DFT results

Compound; Symmetry; Case; Theory; Remark; Result
the reaction Ta(CH3)3Cl2* → Ta(CH2)(CH3)2Cl2* + H* on Si-terminated TaSi2(10-12) precovered with 6.5 CH3 per nm²; -; 1.53 nm² cell; optB88-vdW//rev-vdW-DF2; "the same calculation in rev-vdW-DF2 missed its lab check on clean surfaces' barriers; the surface itself rearranges; the layer rearranges into a higher form than its reference, and a lower one may exist; a lower path, on which other bonds change too, may exist"; "Ea from the adsorbed reactant 1.82 eV; transition-state energy referenced to the vapour-phase reactant 1.17 eV"
elementary step HCOOH* → CHOH* + O* on C2H5-covered Ru(10-15) with 5.9 preadsorbed C2H5 per nm²; -; slab cell with a surface area of 1.35 nm²; harmonic transition-state theory on optB88-vdW//rev-vdW-DF2; "the same calculation in rev-vdW-DF2 missed its lab check on clean surfaces' barriers; the layer rearranges into a higher form than its reference, and a lower one may exist; the layer rearranges into a lower form than its reference; the layer has a lower arrangement that the search missed; the search may have missed a lower arrangement of the layer"; log10 of the backward rate constant in site⁻¹ s⁻¹ at 300 °C and unit coverages -1.4
PdLuGe; Imm2; r2SCAN-relaxed structure, a < c < b; r²SCAN + spin-orbit coupling; -; ballistic-limit conductance per cross-sectional area, current crossing the (111) plane 0.370 ×10¹⁵ S/m²
baddeleyite-type hafnium(IV) oxide; -; defect pair of a Sc-for-Hf substitution and a Nb-for-Hf substitution (Sc_Hf–Nb_Hf), charge 0, atom: Nb with 7 O at 1.88 to 2.28 Å, part of the defect; r²SCAN; -; ground-state partial charge on niobium from Bader analysis 2.82 e